Simulation summary

Compound; Symmetry; Functional; AFQMC correction to the cohesive energy [eV per atom]
AgNaF₄; C2/m, No. 12; AFQMC on cohesion (against r2SCAN); -0.17
aluminum arsenate; C222₁, No. 20; AFQMC on cohesion (against r2SCAN); 0.03
Ag2Se; Cmcm; AFQMC on cohesion (against r2SCAN); -0.06
LiCaN; Pnma; AFQMC on cohesion (against r2SCAN); -0.10
AgSbTeO₆; P312, No. 149; AFQMC on cohesion (against r2SCAN); -0.04
antifluorite rubidium oxide; -; AFQMC on cohesion (against r2SCAN+rVV10); -0.09
dolomite-type MgCd(CO3)2; R-3; AFQMC on cohesion (against r2SCAN); -0.06
BeSiN2; Pmc21; AFQMC on cohesion (against r2SCAN); 0.00